Simulation summary

Q: What does harmonic transition-state theory on optB88-vdW//rev-vdW-DF2 give for the surface reaction CO(ad) → C(ad) + O(ad) on Mo(110) with coadsorbed chlorine at 8.9 atoms/nm² (cell cross-section 1.12 nm^2) (remark: the same calculation in rev-vdW-DF2 missed its lab check on clean surfaces' barriers; the barrier may be too high, as the path starts above the reactants' lowest state; any barrier to entering the layer is left out)?
A: The common logarithm of the reaction probability per surface collision from the gas phase at 300 °C, layer blocking not included is -8.2.